First-principles data

Within r2SCAN meta-GGA, an O atom (bonded to 2 Ga and 1 Zn; 2.90 Å from the defect) at an O vacancy holding one H (charge +1; as H on metal; the missing O was bonded to 3 Ga; nearest metals Ga at 1.8 Å, Ga at 2.3 Å, Ga at 3.1 Å, Zn at 3.1 Å and Ga at 3.5 Å) in Ga-Zn-O in the amorphous phase (Ga:Zn at. ratio 5:1) (remark: not checked against measurements; a learned potential made the glass; without the cell's charged background, about 0.2 eV higher per unit of positive charge; with the core hole its sign may differ) is found to have an initial-state O 1s core-level binding energy shift relative to the O average in the defect-free film of -0.17 eV and an initial-state O 1s core-level binding energy shift relative to the same atom in the defect-free structure of -0.14 eV.
interstitial hydrogen close to the interface between SiO$_{2}$ and GaN(1$\bar{1}$00) (d = 2.9 Å from interface 2 into a-SiO$_{2}$, bonding: 1 O (q = +1), 2 Ga (q = -1)) was studied in TASK (remark: one site in one model; a metastable level in HSE06; its depth differs with its charge; the same calculation in HSE06 missed its lab check), where its ε(0/-1) − E$_{VBM}$, GaN equals 2.09 eV.